Computed values

According to HSE06+D3(BJ), a freestanding sheet of Hf3Zr2S2Se8 (space group Cm) (1 layer) has a conduction band minimum below the vacuum level of 4.90 eV. At the HISS level, the (100) surface of Ag2GeSSe2 (space group Cmc21) (18.2 Å film) (remark: doubtful: this k-mesh is coarse for a metal) shows a conduction band minimum below the vacuum level of 4.35 eV. At the r2SCAN level, the (10-11) surface of Li2CaAg2P2 (space group R-3m) (10.9 Å film) shows a conduction band minimum below the vacuum level of 3.07 eV. At the HSE06 level, the (001) face of YbBr2 (ytterbium(II) bromide) (space group Pbcn) (10.8 Å film) shows a conduction band minimum below the vacuum level of 2.64 eV.